Computed values

Task: estimate the r2SCAN meta-GGA result for Ba2Pt7Ga12 intermetallic (P-6).
Answer: mean Ba Bader volume 23.4 Å^3, mean Pt Bader volume 23.4 Å^3 and mean Ga Bader volume 14.1 Å^3

Task: estimate the r2SCAN meta-GGA result for the francium rhodium oxide Fr4RhO5 (I4).
Answer: mean Fr Bader volume 37.7 Å^3, mean Rh Bader volume 12.7 Å^3 and mean O Bader volume 16.3 Å^3

Task: estimate the r2SCAN+rVV10 result for the calcium bismuth antimonide Ca2Bi4Sb (I4/mmm).
Answer: mean Ca Bader volume 15.6 Å^3, mean Bi Bader volume 39.6 Å^3 and mean Sb Bader volume 32.7 Å^3

Task: estimate the r2SCAN+U result for the bismuth gallium chromium oxide BiGa2CrO6 (C2/c).
Answer: mean Bi Bader volume 18.6 Å^3, mean Ga Bader volume 8.8 Å^3, mean Cr Bader volume 7.9 Å^3 and mean O Bader volume 13.4 Å^3

Task: estimate the r2SCAN meta-GGA result for Sc8CoAl2 (Immm).
Answer: mean Sc Bader volume 15.0 Å^3, mean Co Bader volume 34.8 Å^3 and mean Al Bader volume 38.5 Å^3

Task: estimate the r2SCAN+rVV10 result for La2RhBi4 (P-4m2).
Answer: mean La Bader volume 23.7 Å^3, mean Rh Bader volume 22.1 Å^3 and mean Bi Bader volume 35.3 Å^3

Q: What does r2SCAN meta-GGA give for Nb2Pt9Ag (P4/mmm)?
A: The mean Nb Bader volume is 11.5 Å^3, the mean Pt Bader volume is 16.8 Å^3 and the mean Ag Bader volume is 14.0 Å^3.

Q: What does r2SCAN meta-GGA give for ScNiPtZn (F-43m)?
A: The mean Sc Bader volume is 9.5 Å^3, the mean Ni Bader volume is 14.5 Å^3, the mean Pt Bader volume is 22.4 Å^3 and the mean Zn Bader volume is 12.4 Å^3.

Q: What does r2SCAN meta-GGA give for ScZn2Al intermetallic (Ama2)?
A: The mean Sc Bader volume is 11.5 Å^3, the mean Zn Bader volume is 18.2 Å^3 and the mean Al Bader volume is 17.6 Å^3.

Task: estimate the r2SCAN meta-GGA result for the potassium sodium iridium oxide K3NaIrO6 (R-3c).
Answer: mean K Bader volume 19.1 Å^3, mean Na Bader volume 8.8 Å^3, mean Ir Bader volume 9.5 Å^3 and mean O Bader volume 16.2 Å^3

Q: What does r2SCAN meta-GGA give for Mg2WPt9 (P4/mmm)?
A: The mean Mg Bader volume is 5.0 Å^3, the mean W Bader volume is 12.3 Å^3 and the mean Pt Bader volume is 17.8 Å^3.

Q: What does r2SCAN meta-GGA give for the titanium copper oxide Ti3Cu2O (P4_132)?
A: The mean Ti Bader volume is 10.8 Å^3, the mean Cu Bader volume is 16.6 Å^3 and the mean O Bader volume is 9.7 Å^3.

Task: estimate the r2SCAN meta-GGA result for Sc3NbSn2C2 (P3m1).
Answer: mean Sc Bader volume 10.8 Å^3, mean Nb Bader volume 14.5 Å^3, mean Sn Bader volume 30.1 Å^3 and mean C Bader volume 16.1 Å^3

Task: estimate the r2SCAN meta-GGA result for the potassium europium iron phosphide KEuFe4P4 (P4/mmm).
Answer: mean K Bader volume 20.4 Å^3, mean Eu Bader volume 18.6 Å^3, mean Fe Bader volume 11.8 Å^3 and mean P Bader volume 23.2 Å^3

Task: estimate the r2SCAN+rVV10 result for LiTl2BSe4 (I-4).
Answer: mean Li Bader volume 4.1 Å^3, mean Tl Bader volume 26.7 Å^3, mean B Bader volume 6.5 Å^3 and mean Se Bader volume 31.6 Å^3

Q: What does r2SCAN meta-GGA give for La2Rh4P3 (I-4m2)?
A: The mean La Bader volume is 19.4 Å^3, the mean Rh Bader volume is 18.7 Å^3 and the mean P Bader volume is 15.9 Å^3.

Q: What does r2SCAN meta-GGA give for weberite-type Ca2Sb2O7?
A: The mean Ca Bader volume is 12.1 Å^3, the mean Sb Bader volume is 8.9 Å^3 and the mean O Bader volume is 14.0 Å^3.

Q: What does r2SCAN meta-GGA give for the strontium zinc germanide Sr3Zn4Ge4 (Immm)?
A: The mean Sr Bader volume is 18.6 Å^3, the mean Zn Bader volume is 17.6 Å^3 and the mean Ge Bader volume is 27.4 Å^3.

Task: estimate the r2SCAN meta-GGA result for YHf2In4 intermetallic (I4/mmm).
Answer: mean Y Bader volume 18.3 Å^3, mean Hf Bader volume 18.5 Å^3 and mean In Bader volume 27.3 Å^3

Task: estimate the r2SCAN meta-GGA result for MgHg2 (I4/mmm).
Answer: mean Mg Bader volume 7.3 Å^3 and mean Hg Bader volume 29.0 Å^3

Task: estimate the r2SCAN meta-GGA result for the rhodium silicide RhSi2 (Cmce).
Answer: mean Rh Bader volume 17.9 Å^3 and mean Si Bader volume 12.7 Å^3

Q: What does r2SCAN+rVV10 give for C9H11AlN2 (C2/m)?
A: The mean N Bader volume is 13.8 Å^3, the mean H Bader volume is 7.1 Å^3, the mean Al Bader volume is 4.5 Å^3 and the mean C Bader volume is 12.1 Å^3.

Q: What does r2SCAN meta-GGA give for PaNiBN (P4/nmm)?
A: The mean Pa Bader volume is 17.3 Å^3, the mean Ni Bader volume is 10.9 Å^3, the mean B Bader volume is 6.7 Å^3 and the mean N Bader volume is 11.6 Å^3.

Task: estimate the r2SCAN meta-GGA result for tetragonal Tm2Ge2O7.
Answer: mean Tm Bader volume 12.1 Å^3, mean Ge Bader volume 7.8 Å^3 and mean O Bader volume 14.1 Å^3

Q: What does r2SCAN meta-GGA give for Sr2Mn2CuAs2O2 (I-4m2)?
A: The mean Sr Bader volume is 16.8 Å^3, the mean Mn Bader volume is 11.9 Å^3, the mean Cu Bader volume is 14.6 Å^3, the mean As Bader volume is 27.3 Å^3 and the mean O Bader volume is 13.3 Å^3.

Q: What does r2SCAN+rVV10 give for Ba2Rh3AgBi4 intermetallic (P-4m2)?
A: The mean Ba Bader volume is 26.5 Å^3, the mean Rh Bader volume is 23.4 Å^3, the mean Ag Bader volume is 21.8 Å^3 and the mean Bi Bader volume is 27.5 Å^3.

Task: estimate the r2SCAN+rVV10 result for SiPF (P3m1).
Answer: mean Si Bader volume 6.8 Å^3, mean P Bader volume 31.4 Å^3 and mean F Bader volume 18.7 Å^3

Task: estimate the r2SCAN meta-GGA result for BaMg2Au2Ga2 intermetallic (R-3m).
Answer: mean Ba Bader volume 29.6 Å^3, mean Mg Bader volume 6.8 Å^3, mean Au Bader volume 36.2 Å^3 and mean Ga Bader volume 23.5 Å^3

Q: What does r2SCAN meta-GGA give for YNb2O5N (P1)?
A: The mean Y Bader volume is 12.1 Å^3, the mean Nb Bader volume is 9.5 Å^3, the mean O Bader volume is 13.1 Å^3 and the mean N Bader volume is 13.9 Å^3.

Task: estimate the r2SCAN meta-GGA result for TiPd6Pt (P4/mmm).
Answer: mean Ti Bader volume 9.6 Å^3, mean Pd Bader volume 15.4 Å^3 and mean Pt Bader volume 17.1 Å^3

Task: estimate the r2SCAN meta-GGA result for Ca2Tc3O8 (C2/m).
Answer: mean Ca Bader volume 12.2 Å^3, mean Tc Bader volume 10.7 Å^3 and mean O Bader volume 13.5 Å^3

Q: What does r2SCAN+U give for NiAlIrO6 (P-31c)?
A: The mean Ni Bader volume is 8.6 Å^3, the mean Al Bader volume is 3.1 Å^3, the mean Ir Bader volume is 10.1 Å^3 and the mean O Bader volume is 11.2 Å^3.